Simulation summary

Task: estimate the r2SCAN meta-GGA result for NiAs-type aluminum arsenide (-1% uniaxial strain along [0001]).
Answer: lowest optical phonon at the zone centre (negative if imaginary) 168.8 cm⁻¹

Q: What does r2SCAN meta-GGA give for γ''-NbNi3 in I4/mmm (-1% uniaxial strain along [001])?
A: The lowest optical phonon at the zone centre (negative if imaginary) is 185.4 cm⁻¹.